DFT results

Task: estimate the DFT-PBEsol result for (303̄4)[12̄10] symmetric tilt grain boundary in hcp Hf (remark: not checked against measurements).
Answer: work of separation 3.39 J/m²

Task: estimate the DFT-r2SCAN result for a (314̄4) twin boundary in hcp titanium (remark: not checked against measurements; r2SCAN puts another bulk phase lower; may depend on the cell's size).
Answer: work of separation 3.33 J/m²